Calculations on the VS<sub>2</sub>/single-layer HfSe<sub>2</sub> junction with r2SCAN+rVV10 with HSE06 band edges (remark: this method failed a lab check: a barrier's change between two contacts, against spectra) yield a Φ<sub>Bn</sub> of 0.767 eV and a Φ<sub>Bp</sub> of 0.369 eV.

With HSE06 + spin-orbit coupling, we obtain for the junction between GaAs<sub>1−x</sub>Sb<sub>x</sub> (x = 0.6875) and AlAs<sub>1−x</sub>Sb<sub>x</sub> (x = 0.375) (substrate: InP(001)) a CBO (AlAs<sub>0.625</sub>Sb<sub>0.375</sub> relative to GaAs<sub>0.3125</sub>Sb<sub>0.6875</sub>) of 0.169 eV, a VBO (GaAs<sub>0.3125</sub>Sb<sub>0.6875</sub> relative to AlAs<sub>0.625</sub>Sb<sub>0.375</sub>) of 0.702 eV, a calculated E<sub>g</sub>(GaAs<sub>0.3125</sub>Sb<sub>0.6875</sub>) of 0.652 eV and a calculated E<sub>g</sub>(AlAs<sub>0.625</sub>Sb<sub>0.375</sub>) of 1.52 eV.

With r2SCAN+rVV10 with HSE06 band edges, we obtain for KErTe<sub>2</sub>(10-11) deposited on InP(110) (remark: 4f levels left out) a VBO (KErTe<sub>2</sub> relative to InP) of 0.209 eV and a CBO (KErTe<sub>2</sub> relative to InP) of 0.473 eV.

Calculations on rhombohedral Al<sub>2</sub>O<sub>3</sub>(0001) with a FeNi<sub>3</sub>(111) overlayer with r2SCAN+rVV10 with HSE06 band edges (remark: this method failed a lab check: a barrier's change between two metals on one substrate) yield a Φ<sub>Bn</sub> of 4.98 eV and a Φ<sub>Bp</sub> of 3.22 eV.

With G₀W₀@r2SCAN (with r2SCAN's spin-orbit coupling added), we obtain for rhombohedral barium orthovanadate in R-3m, #166 a calculated smallest direct gap from G0W0 with spin-orbit coupling of 6.34 eV and a calculated G0W0+SOC direct–fundamental gap difference of 0.20 eV.

Calculations on monoclinic In<sub>3</sub>AlN<sub>4</sub> in Cm, #8 with DFT-r2SCAN yield a volume of 14.2 Å^3/atom.

Calculations on C2/m Nb6C5(11-1) on Pmn21 TaIrTe4(001) with r2SCAN+rVV10 yield a W<sub>sep</sub> of 1.37 J/m^2, a shortest distance across the interface of 2.72 angstrom and a contact potential difference (CPD) of -0.926 eV.

With r2SCAN+rVV10, we obtain for Fm-3m CaF2(111) on P63mc CdBr2(0001) [4H polytype], fit 2 a W<sub>sep</sub> of 0.189 J/m^2, a shortest distance across the interface of 3.06 angstrom and an interface dipole potential step ΔV of 0.143 eV.

Calculations on the amorphous Nd<sub>0.8</sub>Sc<sub>0.2</sub>O<sub>1.5</sub>–GaN interface with DFT-r2SCAN (remark: a learned potential made the glass) yield an insulator density of 6.09 g/cm^3 and a gate dielectric optical permittivity ε<sub>opt</sub> of 4.09.

Calculations on ZnGeO<sub>3</sub>(0001) with a Cu(111) overlayer with r2SCAN+rVV10 with HSE06 band edges (remark: this method failed a lab check: a barrier's change between two metals on one substrate) yield a Φ<sub>Bn</sub> of 1.29 eV and a Φ<sub>Bp</sub> of 3.17 eV.

Calculations on the Ti<sub>2</sub>N(110)/Cu(001) interface with r2SCAN+rVV10 yield a W<sub>sep</sub> of 3.25 J/m^2, a work of adhesion (capped at twice the metal surface energy) of 3.25 J/m^2, a θ<sub>c</sub> of 52.5 degrees and an interfacial spacing d of 1.09 angstrom.

Calculations on a vertical Mg(OH)<sub>2</sub>/Sb<sub>2</sub>Te<sub>3</sub> heterostructure of monolayers with HSE06 with r2SCAN's spin-orbit shift yield a calculated E<sub>g</sub>(Sb<sub>2</sub>Te<sub>3</sub>) of 0.718 eV and a calculated E<sub>g</sub>(Mg(OH)<sub>2</sub>) of 4.69 eV.